Computed values

According to a mean-field microkinetic model on r2SCAN+rVV10//rev-vdW-DF2 (worse than guessing on published processes), thermal ALD of Mo on Mo(110) with Mo(EtCp)2H2 in the first half-cycle and CH3OH in the second (doses: 10 Pa for 2 s then 100 Pa for 10 s, with 5 s purges) (remark: this model missed its lab check; the precursor already loosens a ligand as it lands; the model has no sink for the precursor's carbon, so any that stays limits growth; no growth of Mo, with solid C favoured; that may be false, as this functional puts deposition too far uphill) has a net Mo growth per cycle (100 °C) of 0.00 atoms/nm², a net Mo growth per cycle (200 °C) of 0.00 atoms/nm², a net Mo growth per cycle (300 °C) of 0.00 atoms/nm² and a net Mo growth per cycle (400 °C) of 0.00 atoms/nm².

At the DFT (r2SCAN) level, an O atom (bonded to 4 Zn; 3.07 Å from the defect) at an O vacancy (charge 0; the missing O was bonded to 2 In and 1 Zn; nearest metals Zn at 1.6 Å, In at 1.9 Å, In at 2.3 Å, Zn at 2.7 Å and Zn at 3.1 Å) in amorphous In-Zn-O with In:Zn = 1:3 (remark: such values missed their lab check; a learned potential made the glass; it may ionize in a larger cell) shows a quadrupole coupling C_Q of ¹⁷O of 2.72 MHz and a field-gradient asymmetry η of 0.39.

At the PBE0-D3(BJ)/SMD//B3LYP-D4 level, the aqueous cleavage of the Si-Si bond of Si(SiH3)2(OH)-SiH3 (a cluster model of silicon) by OH⁻ (3 further explicit waters, etchant at 1 mol/L, associative path) (remark: this method missed its lab check) shows a Gibbs energy barrier at 25 °C (largest rise from the reactants or any minimum reached first) of 56.6 kJ/mol and a log10 of the Eyring rate per bond in s⁻¹ (25 °C, 1 mol/L of etchant) of 2.9.

According to rev-vdW-DF2, the reaction Mo(NH3)(Cp)* → Mo(NH2)(Cp)* + H* on Mo/N-terminated β-Mo2N(001) (remark: this method missed its lab check) has an activation barrier from the adsorbed reactant of 0.19 eV.

According to optB86b-vdW, an antiparallel bilayer of GaSe-type AlTe on InSe in AbbA CbbC stacking (stacking written from the bottom layer up, anion sites capitalized, lattice mismatch fully accommodated by strain) (remark: not checked against measurements) has an electrostatic potential step (vacuum above minus below) of 174.6 mV, an interlayer shear mode of rigid layers of 14.3 cm-1 and an interlayer breathing mode of rigid layers of 23.1 cm-1.

According to RPBE//r2SCAN+rVV10, the etch step *Re + *Cl → ReCl(g) (the Re is an adatom, and takes Cl from the terrace) on Re(0001) with its terrace covered by 1.0 Cl per nm² (A = 1.05 nm² per surface cell) (remark: not checked against measurements; the open-shell product is less sure) has an overall barrier (largest rise from any state to a later one, desorption included) of 6.14 eV.

At the DFT-PBEsol level, wurtzite Al0.75Sc0.25N with In on 16.7% of the cation sites (stress-free, one quasi-random Al28Sc12In8N48 cell, single domain) (remark: the same calculation in r2SCAN+rVV10 missed its lab check) shows a piezoelectric constant d33 of 14.8 pm/V, a piezoelectric constant d31 of -5.9 pm/V, a piezoelectric constant d15 of -3.9 pm/V and a piezoelectric constant d33,f of a clamped film (along c) of 8.63 pm/V.

According to HSE06 on r2SCAN geometries, a Ga atom (bonded to 4 O; 3.89 Å from the defect) at an O vacancy holding one H (charge +1; as H on metal; the missing O was bonded to 1 In, 1 Ga and 1 Zn; nearest metals Ga at 1.8 Å, Zn at 1.9 Å, In at 2.2 Å, Zn at 3.2 Å and Ga at 3.2 Å) in a-InGaZnO4 (cooling rate 270 K/ps) (remark: such values missed their lab check; a learned potential made the glass) has a quadrupole coupling C_Q of ⁷¹Ga of -15.2 MHz.

At the transition-state theory with Eckart tunneling on PBE0-D3(BJ)//ωB97X-D3(BJ) level, the gas-phase reaction SiH3N(CH3)2 + N2H4 → SiH3NHNH2 + HN(CH3)2 (remark: the same calculation in ωB97M-V missed its lab check on rates) shows a log10 of the rate constant in cm³ molecule⁻¹ s⁻¹ (100 °C, high-pressure limit) of -26.4, a log10 of the rate constant in cm³ molecule⁻¹ s⁻¹ (200 °C, high-pressure limit) of -24.1, a log10 of the rate constant in cm³ molecule⁻¹ s⁻¹ (300 °C, high-pressure limit) of -22.5 and a log10 of the rate constant in cm³ molecule⁻¹ s⁻¹ (400 °C, high-pressure limit) of -21.3.

At the DFT-PBEsol level, the band of the skeletal bend at Si bonded to C and three O (the lower in wavenumber of 2 such; 2 modes per cell) at the reacting site after the step O-H* + SiPh(OMe)3 → O-SiPh(OMe)2* + MeOH on amorphous SiO2 with 4.1 OH per nm² (1.5 nm² cell) (remark: not checked against measurements; one small patch, and a learned potential made the glass; the product may have lower forms; less sure, as it couples to atoms that were held) shows an infrared intensity (per cell, field normal to the surface) of 22 km/mol.

According to RPBE//r2SCAN+rVV10, the reaction SiCl3* + H* → SiCl2* + HCl(g) (elimination from an adsorbed fragment; the group's Cl leaves with the other site's H, and its Si atom bonds to that site) at two bonded surface atoms (Si-SiCl3 and Si-H) on Si(110) with all other surface sites terminated by H (lateral cell size 1.25 nm²) (remark: not checked against measurements) has an activation barrier of 2.80 eV and a reverse barrier (from the adsorbed products) of 0.80 eV.

At the transition-state theory on HSE06-D3(BJ)//r2SCAN+rVV10 (no better than guessing on published processes) level, the initial uptake of tetrakis(dimethylamido)hafnium after the inhibitor acetylacetone (enol) (100 Pa; a full layer wherever it stays) on model W native-oxide surface (amorphous WO3, 4.1 OH sites/nm²) with respect to amorphous HfO2 (6.7 OH sites/nm²) (precursor gas at 10 Pa) (remark: r2SCAN+rVV10 missed its lab check on sticking probabilities; first steps on ideal surfaces, not a film's selectivity; one patch of a glass that a learned potential made; the limits are for a further step that takes 1 s or no time; this approach missed its lab check on selectivity; uptake on HfO2 may be too low; uptake on oxidised W is rough) shows a lower limit of log10 of the uptake rate on oxidised W over that on HfO2 (150 °C) of 14.8, a lower limit of log10 of the uptake rate on oxidised W over that on HfO2 (250 °C) of 14.0, a lower limit of log10 of the uptake rate on oxidised W over that on HfO2 (350 °C) of 13.4, a upper limit of log10 of the uptake rate on oxidised W over that on HfO2 (150 °C) of 21.9, a upper limit of log10 of the uptake rate on oxidised W over that on HfO2 (250 °C) of 22.4 and a upper limit of log10 of the uptake rate on oxidised W over that on HfO2 (350 °C) of 22.5.

According to scalar-relativistic r2SCAN, an isolated neutral Nb–Ba atom pair (energy: CM frame, scattering: classical, potential: repulsive part, state: lowest found) (remark: not checked against measurements) has a momentum-transfer cross section (at 100 eV) of 5.61 Å², a momentum-transfer cross section (at 300 eV) of 3.57 Å², a momentum-transfer cross section (at 1000 eV) of 1.95 Å² and a momentum-transfer cross section (at 3000 eV) of 1.05 Å².

According to r2SCAN with HSE06 band edges, W on Si's site in Si2ON2 in Cmc21 (remark: such peaks were too low in GaN) has an emission peak if radiative (electron capture at charge +1) of 2.60 eV.

According to DFT (r2SCAN), P at the O position in magnesia (MgO) (charge state -1) (remark: such values missed their lab check, which had only other elements; the frozen core may make Mg's shifts 10 to 20% too large) has an initial-state Mg 2p binding-energy shift from the perfect crystal (mean over 6 atoms 2.3 Å from the defect's centre) of -0.74 eV.

According to ωB97M-V//ωB97X-D3(BJ), gaseous BI2 (name: boron diiodide) has a B 2s share of the extra electron's orbital in the relaxed anion of 36 %, a I 5p share of the extra electron's orbital in the relaxed anion of 34 %, a B 2p share of the extra electron's orbital in the relaxed anion of 26 %, a share of the extra electron's orbital in the relaxed anion that lies outside the free atoms' occupied shells of 5 % and a root-mean-square radius of the extra electron's orbital in the relaxed anion of 2.1 Å.

At the ωB97M-V//ωB97X-D3(BJ) level, gaseous ZrCp(NH2) (name: amido(cyclopentadienyl)zirconium) shows a Zr 4d share of the orbital emptied by vertical ionization of 49 %, a Zr 5s share of the orbital emptied by vertical ionization of 45 % and a root-mean-square radius of the orbital emptied by vertical ionization of 1.9 Å.

At the CCSD(T)//PBE0-D3(BJ) level, the gas-phase reaction YCp2(NiPr2) → YCp2 + NiPr2 (remark: not checked against measurements; the program warned about an electronic state) shows a bond dissociation enthalpy at 298 K of 362.8 kJ/mol.

At the CCSD(T)//ωB97X-D3(BJ) level, gas-phase SeHF fragmenting into SeH and atomic fluorine (remark: not checked against measurements) shows a bond dissociation energy at 0 K of 3.27 eV.

According to harmonic transition-state theory on r2SCAN+rVV10//rev-vdW-DF2, SiH4* dissociation to SiH3* + H* over the Ru/Si-terminated CsCl-type RuSi(110) slab (remark: the same calculation in rev-vdW-DF2 missed its lab check on barriers; it probably has a faster way to split) has a log10 of the forward rate constant in s⁻¹ (200 °C) of 9.2, a log10 of the forward rate constant in s⁻¹ (300 °C) of 9.9, a log10 of the forward rate constant in s⁻¹ (400 °C) of 10.5, a log10 of the backward rate constant in s⁻¹ (300 °C, per site at unit coverages) of 9.8 and a log10 of the reaction probability per collision from the gas (300 °C) of 0.0.

At the ωB97M-V//ωB97X-D3(BJ) level, gaseous BMe2(OtBu) (name: (tert-butoxy)dimethylborane) shows a change in the cation's energy on relaxing from the neutral's geometry of -0.63 eV.

At the CCSD(T)//ωB97X-D3(BJ) level, the electron-attachment-induced fragmentation of vapor-phase CoCl2(NH3) into CoCl(NH3)⁻ and neutral Cl (remark: not checked against measurements; a ground state's spin is unsure) shows a thermochemical threshold energy at 0 K of 3.21 eV.

According to r2SCAN+rVV10, Sc-substituted wurtzite AlN (4.17% cation-site substitution) (fully relaxed, single Al46Sc2N48 SQS) has a volume per cation site of 21.03 Å³, a c/a ratio of 1.596 and a mean internal parameter u of 0.3826.

At the r2SCAN-D4//ωB97X-D3(BJ) level, the gas-phase dissociative electron attachment e⁻ + PEt → P + C2H5⁻ (remark: not checked against measurements) shows a thermochemical threshold energy at 0 K of 2.95 eV.

At the r2SCAN+rVV10 level, CH3I adsorbate on a hydroxylated α-Al2O3(0001) surface with a bridging OH coverage of 15.3 per nm² (not dissociated, surface concentration 0.73E14 cm-2) (remark: not checked against measurements) shows an adsorption energy (negative if bound) of -0.45 eV.

According to transition-state theory on HSE06-D3(BJ)//r2SCAN+rVV10, the reaction O-H* + Hf(MeCp)2Me2 → O-Hf(MeCp)2Me* + CH4 (Hf(MeCp)2Me2 = dimethylbis(methylcyclopentadienyl)hafnium) on a-WO3 with 4.1 OH/nm² (W native oxide model) (supercell area 1.46 nm², p_gas = 10 Pa) (remark: r2SCAN+rVV10 missed its lab check on sticking probabilities; one patch of a glass that a learned potential made) has a log10 of the rate constant of the reaction from the adsorbed state in s⁻¹ (250 °C) of 12.2, a log10 of the reverse rate constant in s⁻¹ (250 °C) of -9.2 and a log10 of the reaction probability per collision (250 °C) of 0.0.

At the r2SCAN+rVV10 level, polar orthorhombic HfO2 with Ti substituting for 6.25% of the cations (Hf30Ti2O64 SQS (one configuration), (111) film strained biaxially by 0%, collective polarization reversal with role reversal of polar and spacer layers) (remark: this method missed its lab check; real films switch at far lower fields) shows an intrinsic coercive field from the path's steepest slope (forward) of 12.4 MV/cm and an intrinsic coercive field from the path's steepest slope (backward) of 12.4 MV/cm.

According to LAK, Y in place of Si in the a-SiO2 stack between Mo(110) electrodes, with an added 1.8 O/nm² (interface 1, a-SiO2 side, 3.9 Å from the electrode's surface plane, site bonded to 4 O, 8.9×10¹³ /cm²) (remark: one site in one model; the defect moves or rebonds away from this site; includes a wider rearrangement of the stack; only its sign was checked against measurements) has a shift of the electron barrier (positive if the effective work function rises) of 0.45 eV.

According to r2SCAN+rVV10, a cubic ZnO (100) slab model (rock salt, Fm-3m, 12 cation layers, no substrate) (nothing adsorbed on either face) (remark: not checked against measurements) has a mean bond length in cation layer 1 (counted from the surface, mean of both faces) of 2.125 Å, a mean bond length in cation layer 2 (counted from the surface, mean of both faces) of 2.132 Å, a mean bond length in cation layer 3 (counted from the surface, mean of both faces) of 2.129 Å, a mean bond length in cation layer 4 (counted from the surface, mean of both faces) of 2.130 Å, a mean bond length in cation layer 5 (counted from the surface, mean of both faces) of 2.130 Å and a mean bond length in cation layer 6 (counted from the surface, mean of both faces) of 2.130 Å.

According to r2SCAN-D4//ωB97X-D3(BJ), the gas-phase dissociative ionization e⁻ + SnF4(NMe3) → SnF3(NMe3)⁺ + F + 2 e⁻ (remark: not checked against measurements) has a thermochemical threshold energy at 0 K of 12.05 eV.

According to DFT (r2SCAN), an O atom (bonded to 3 Ga; 3.77 Å from the defect) at interstitial H (charge -1; as a hydroxyl; nearest metals Ga at 2.3 Å, Zn at 2.5 Å, Ga at 2.8 Å, Zn at 2.8 Å and Ga at 2.9 Å) in amorphous InGaZnO_x (In/Ga/Zn molar ratio 1/3/2) (remark: such values missed their lab check; a learned potential made the glass; metals trap two of the electrons, and in HSE06 such forms are almost never as stable as charge +1) has a quadrupole coupling C_Q of ¹⁷O of 5.25 MHz and a field-gradient asymmetry η of 0.51.

At the ωB97M-V/SMD//B3LYP-D4 level, the breaking of the Si-Sn bond in a cluster model of SiGeSn, Si(OH)3-SnH3, on reaction with HF in the aqueous phase (3 additional explicit H₂O, etchant at 1 mol L⁻¹, associative reaction path) (remark: this method missed its lab check) shows an electronic energy of the product complex relative to the separated reactants of -145.7 kJ/mol.